formula	system	theory	remark	result
SiO2 (amorphous, OH coverage 4.1 nm⁻²)	reaction O-H* + O-Al(NMe2)2* → (O)2Al(NMe2)* + HNMe2 (later ligand exchange; following O-H* + Al(NMe2)3 → O-Al(NMe2)2* + HNMe2; the grafted Al is bonded to one O and one OH of the surface), 1.45 nm² cell	HSE06-D3(BJ)//r²SCAN+rVV10	one patch of a glass that a learned potential made	theoretical band gap of the thin slab before the reaction step (surface states included) 4.40 eV; top of the slab's occupied states referenced to vacuum before the step -5.75 eV; E_LUMO of the slab vs. vacuum (before the step) -1.35 eV; theoretical HOMO–LUMO gap of the thin slab at the TS (including surface states) 6.13 eV
β-Si3N4(0001) with NH2 and NH coverages of 6.0 and 6.0 nm⁻²	etch step (*N)2(*NH)Si(CH3) + H2O(g) → (*N)2(*NH)Si(OH) + CH4(g) (H2O replacing CH3), 1.50 nm² cell	HSE06-D3(BJ)//r²SCAN+rVV10	-	theoretical initial thin-slab band gap including surface states 4.18 eV; highest occupied orbital energy of the initial slab on the absolute vacuum scale -4.92 eV; energy of the lowest unoccupied state of the initial slab, referenced to vacuum -0.74 eV; theoretical thin-slab band gap including surface states after the reaction step and removal of any gaseous product 4.39 eV; E_HOMO − E_vac of the slab (after the step, any gaseous product desorbed) -5.08 eV; slab LUMO energy vs. vacuum after reaction, with any gas-phase product removed -0.69 eV